| crystal | space group | functional | result |
|---|---|---|---|
| CoTi3Se6 | R-3 | r2SCAN | average QTAIM atomic volume of Co 11.6 Å3; average QTAIM atomic volume of Ti 9.7 Å3; average QTAIM atomic volume of Se 26.4 Å3 |
| FrGd2F7 | Cmmm | r²SCAN shifted to the HSE06 gap | na(589 nm) 1.51; b-axis refractive index at 589 nm 1.51; real part of the refractive index for E ∥ c at 589 nm 1.50 |
| Y8PtGa2 | C2/m | r2SCAN | gallium 4p occupation number per atom 2.6; band center ε_4p − EF of occupied Ga states -1.72 eV |
| V6O5F19 | P1 | r²SCAN+U+rVV10 shifted to the HSE06 gap | refractive index at 589 nm in a direction 46° from the b axis 1.74; RI (λ = 589 nm, ⊥ ab plane) 1.89; 589 nm refractive index along an indicatrix axis inclined at 43° to a 1.95 |